Calculations on the reaction Ga(CH3)3(g) + H* → Ga(CH3)2* + CH4(g) (exchange with a surface group; the two bonds swap partners) at a surface Ge atom next to Si on H-terminated Si(001)-(2×1) (lateral cell size 2.36 nm²) with transition-state theory on HSE06-D3(BJ)//r²SCAN+rVV10 with a ωB97M-V cluster correction (remark: not checked against measurements) yield a base-10 logarithm of the forward reaction rate constant (s⁻¹) from the adsorbed complex at 800 °C of 6.8 and a base-10 logarithm of the forward reaction rate constant (s⁻¹) from the adsorbed complex at 1000 °C of 7.6.

Calculations on the reaction O-Ti(OiPr)3* → O-TiH(OiPr)2* + Me2C=O (β-hydride elimination; following O-H* + Ti(OiPr)4 → O-Ti(OiPr)3* + iPrOH; the grafted Ti is bonded to one O and one OH of the surface) on hydroxylated anatase TiO2(001), with 4.7 terminal OH per nm² (1.28 nm² cell) with transition-state theory on r²SCAN+rVV10 (remark: not checked against measurements; the products lie above the transition state; the saddle may be that of another motion) yield a log10 k (k in s⁻¹) at 100 °C of -14.6, a log10 k (k in s⁻¹) at 200 °C of -8.7, a log10 k (k in s⁻¹) at 300 °C of -4.9 and a log10 k (k in s⁻¹) at 400 °C of -2.2.

With transition-state theory on r²SCAN+rVV10, we obtain for the reaction TiCl4 → TiCl3* + Cl* (dissociative adsorption) on monoclinic ZrO2(-111), bare (lateral cell size 1.33 nm²) (remark: this method missed its lab check on barriers) a base-10 logarithm of the forward reaction rate constant (s⁻¹) from the adsorbed complex at 100 °C of 7.7, a base-10 logarithm of the forward reaction rate constant (s⁻¹) from the adsorbed complex at 200 °C of 8.7, a base-10 logarithm of the forward reaction rate constant (s⁻¹) from the adsorbed complex at 300 °C of 9.3 and a base-10 logarithm of the forward reaction rate constant (s⁻¹) from the adsorbed complex at 400 °C of 9.8.

With transition-state theory on HSE06-D3(BJ)//r²SCAN+rVV10, we obtain for the reaction O-H* + GaCl3 → O-GaCl2* + HCl (first ligand exchange) on hydroxylated rutile SnO2(110) at terminal and bridging OH coverages of 4.7 and 4.7 per nm² (lateral cell area of 1.29 nm²) (remark: r2SCAN+rVV10 missed its lab check on barriers; a lower path may exist; other bonds change too; sensitive to the slab's thickness; the products lie above the transition state) a log10 of the surface reaction rate constant in s⁻¹, starting from the adsorbed state, at 100 °C of -2.1, a log10 of the surface reaction rate constant in s⁻¹, starting from the adsorbed state, at 200 °C of 1.1, a log10 of the surface reaction rate constant in s⁻¹, starting from the adsorbed state, at 300 °C of 3.2 and a log10 of the surface reaction rate constant in s⁻¹, starting from the adsorbed state, at 400 °C of 4.7.